DFT results

1. K4Fe2O5 (P21/c), (011) surface, ending in O over K, from the bulk band edges: r2SCAN+U conduction band minimum below the vacuum level 0.19 eV
2. YAl3C3 (P63/mmc), (10-10) face, top layer Al2C (out of Al3C3), then AlC2 (out of Al3C3) and 2 Y, from the bulk band edges: HSE06 conduction band minimum below the vacuum level 3.34 eV